Task: estimate the r2SCAN with semicore states result for a-InGaZnO$_4$ at a low density of 5.53 g/cm³ (in the absence of defects) (remark: such values missed their lab check, which had only other elements; a learned potential made the glass).
Answer: per-sample mean magnitude of the ¹¹⁵In nuclear quadrupole coupling constant C_Q, averaged across 8 quenched samples 224 MHz, mean ¹¹⁵In NQCC magnitude (C_Q, lowest of 8 quenched configurations) 205 MHz, upper end of the range of mean ¹¹⁵In C_Q magnitudes across 8 quenched samples 248 MHz and scatter (1σ) of the mean size of the quadrupole coupling C_Q of ¹¹⁵In (over 8 quenched samples) 14 MHz